Computed values

Crystal, Symmetry, Method, Enthalpy of formation [eV/atom]
InGa3NP2As, Pmm2, r2SCAN, -0.38